First-principles data

The etch step *Zr + *NH2 + HF(g) → *Zr-F + NH3(g) (HF turning NH2 into NH3; once the site has reacted with 2 HF) on bare ZrN(100) (1.36 nm² cell) was studied in RPBE//r2SCAN+rVV10 (remark: not checked against measurements; a better way to the gas may need less; its electronic state is in doubt), where its desorption energy of the product molecule equals 1.05 eV. Within RPBE//r2SCAN+rVV10, the etch step (*O)2SiF2 + HF(g) + NH3(g) → (*O)SiF3 + *OH + NH3(g) (HF breaking the Si-O back bond, with NH3 as the proton's relay; once the site has reacted with 1 HF) on a-SiO2 with a free-OH surface coverage of 1.4 groups/nm² (Si center, neighbors before reaction F (1.58 Å), F (1.58 Å), O (1.59 Å) and O (1.60 Å), scission of the 1.60 Å bond, 1.45 nm² cell) (remark: not checked against measurements; a better way to the gas may need less; one patch of a glass that a learned potential made; one site of one small amorphous model; the surface is metastable, as it has a lower form) is found to have a desorption energy E_des of the volatile product of 0.28 eV. The etch step *OH + *OH → *O + H2O(g) (H2O forming from OH and a neighbouring OH; once the site has reacted with 2 HCl) on bare bixbyite In2O3(111) slab (A_cell = 1.78 nm²) was studied in HSE06-D3(BJ)//r2SCAN+rVV10 (remark: not checked against measurements; a better way to the gas may need less; the product is barely a minimum), where its desorption energy E_des of the volatile product equals 1.16 eV. Within r2SCAN+rVV10, the etch step (*Ge)2(*SiH)Ge• + Cl2(g) → (*Ge)2(*SiH)GeCl + Cl(g) (the dangling bond taking Cl from Cl2) on Si0.5Ge0.5(100)-(2×1), with one H on each dimer atom (1.22 nm² cell) (remark: not checked against measurements; one random arrangement of the alloy; other bonds change too) is found to have a desorption energy E_des of the volatile product of 1.66 eV.